{"formula": "BBr₃_ads on molybdenum (110)", "xc": "optB88-vdW//rev-vdW-DF2", "remark": "the same calculation in rev-vdW-DF2 missed its lab check on binding energies; some starts fell apart, so it may be short-lived", "harmonic free energy of adsorption at 10 Pa (200 °C) [eV]": 0.38, "harmonic free energy of adsorption at 10 Pa (300 °C) [eV]": 0.63, "harmonic free energy of adsorption at 10 Pa (400 °C) [eV]": 0.88}